Simulation summary

[r2SCAN] Y2C3N6 (C2/m), temperature: 600 K: κph ∥ a = 3.3 W m-1 K-1, lattice contribution to the b-axis thermal conductivity = 3.5 W m-1 K-1, κ_lat (c axis) = 6.3 W m-1 K-1
[r2SCAN] zincblende CuBr: square root of the per-axis mean-square displacement (MSD) of Cu at 298 K = 0.199 angstrom, square root of the per-axis mean-square displacement (MSD) of Br at 298 K = 0.151 angstrom
[HSE06+SOC] MgCu2SiTe3S (Cm), electron transport: maximum PF/τ at room temperature = 7.2 ×10¹⁰ W/(m K² s), maximum PF/τ at 600 K = 22 ×10¹⁰ W/(m K² s), maximum PF/τ at 900 K = 38 ×10¹⁰ W/(m K² s)
[r2SCAN] SrGe3S4 (Pm) (remark: signs depend on the cell's orientation): bare electronic contribution to r33 = 1.34 pm/V, bare electronic contribution to r62 = 0.40 pm/V, bare electronic contribution to r23 = 0.27 pm/V, bare electronic contribution to r53 = -0.19 pm/V, bare electronic contribution to r31 = -0.17 pm/V, bare electronic contribution to r51 = -0.22 pm/V